Calculated properties

1. LiPdSn (No. 129): r2SCAN+rVV10 plasma frequency for light polarized along a 6.33 eV, plasma energy along the b direction 6.33 eV, unscreened plasma frequency along c 3.29 eV, highest Drude plasma frequency along any direction 6.33 eV
2. Pd2AsSe (P-6m2): r2SCAN+rVV10 plasma frequency for light polarized along a 5.40 eV, plasma energy along the b direction 5.40 eV, unscreened plasma frequency along c 5.85 eV, highest Drude plasma frequency along any direction 5.85 eV
3. GeSb3S6 (No. 146): r2SCAN+rVV10 plasma frequency for light polarized along a 1.96 eV, plasma energy along the b direction 1.96 eV, unscreened plasma frequency along c 1.86 eV, highest Drude plasma frequency along any direction 1.96 eV
4. cubic perovskite BaNbO3 (Pm-3m): r2SCAN+rVV10 plasma frequency for light polarized along a 4.73 eV, plasma energy along the b direction 4.73 eV, unscreened plasma frequency along c 4.73 eV, highest Drude plasma frequency along any direction 4.73 eV
5. Heusler MgNi2Sb: r2SCAN+rVV10 plasma frequency for light polarized along a 5.84 eV, plasma energy along the b direction 5.84 eV, unscreened plasma frequency along c 5.84 eV, highest Drude plasma frequency along any direction 5.84 eV
6. In2SnBi2 (C2/m): r2SCAN+rVV10 plasma frequency for light polarized along a 8.08 eV, plasma energy along the b direction 8.08 eV, unscreened plasma frequency along c 7.75 eV, highest Drude plasma frequency along any direction 8.08 eV
7. TlHfTe2 (No. 166): r2SCAN+rVV10 plasma frequency for light polarized along a 4.04 eV, plasma energy along the b direction 4.04 eV, unscreened plasma frequency along c 1.55 eV, highest Drude plasma frequency along any direction 4.04 eV
8. LiSn (No. 227): r2SCAN+rVV10 plasma frequency for light polarized along a 4.90 eV, plasma energy along the b direction 4.90 eV, unscreened plasma frequency along c 4.90 eV, highest Drude plasma frequency along any direction 4.90 eV
9. Hf3Zn5 (No. 65): r2SCAN+rVV10 plasma frequency for light polarized along a 3.65 eV, plasma energy along the b direction 4.00 eV, unscreened plasma frequency along c 3.26 eV, highest Drude plasma frequency along any direction 4.00 eV
10. kotulskite (PdTe) (No. 194): r2SCAN+rVV10 plasma frequency for light polarized along a 5.08 eV, plasma energy along the b direction 5.08 eV, unscreened plasma frequency along c 6.46 eV, highest Drude plasma frequency along any direction 6.46 eV
11. Li3Sn4Se8 (No. 12): r2SCAN+rVV10 plasma frequency for light polarized along a 3.56 eV, plasma energy along the b direction 2.70 eV, unscreened plasma frequency along c 3.40 eV, highest Drude plasma frequency along any direction 3.57 eV
12. Rb2HgAsI6 (No. 225): r2SCAN+rVV10 plasma frequency for light polarized along a 2.79 eV, plasma energy along the b direction 2.79 eV, unscreened plasma frequency along c 2.79 eV, highest Drude plasma frequency along any direction 2.79 eV